formula & symmetry & case & theory & remark & result \\
\hline
As2 Mn1 Nb1 & No. 164 & - & DFT-PBE & - & net magnetic moment 0.7 μB per atom \\
ordered MoS$_{1.5}$Te$_{0.5}$ & No. 1 & point defect P$_{\mathrm{Te}}$ (site 1 of 2), 1-in-4 replacement & PBE+D3(BJ) & - & lattice constant a 3.217 Å; lattice constant b 5.557 Å; lattice constant c 12.74 Å; mean distance from the doped site to its 3 nearest neighbours 2.427 Å; change in volume per atom -3.059 % \\
Al5P4As & Cm & - & DFT-PBE & - & calculated widest gap near the Fermi level 1.426 eV; calculated gap between filled and empty levels 1.426 eV \\
C1 Ta1 W2 & No. 166 & point defect In$_{\mathrm{Ta}}$, 1-in-7 replacement & DFT (r2SCAN) & - & density of states within about 0.4 eV of the Fermi level 0.459 states/eV per atom \\
Al3 Ni1 Sc2 & No. 164 & - & rSCAN & doubtful: it includes the strain energy of another functional's geometry & energy of mixing from ScAl and NiAl in the Pm-3m structure 160.2 meV/atom \\
Ge1 O8 Zr3 & No. 121 & point defect V$_{\mathrm{O}}^{0}$ (4-fold site), 24-site supercell & mBJ & - & calculated widest gap near the Fermi level 3.473 eV; calculated gap between filled and empty levels 3.473 eV \\
S8 Sn3 Zr1 & No. 166 & point defect P$_{\mathrm{S}}$ (next to 3 Sn), 1-in-16 replacement & LAK & - & net spin moment of the cell 1 μB; largest spin moment on one atom 0.296 μB \\
CuZnSTe & R3m & - & PBEsol+D3(BJ) & - & density of states within about 0.2 eV of the Fermi level 0.406 states/eV per atom; mean Fermi velocity 4.676 10⁵ m/s \\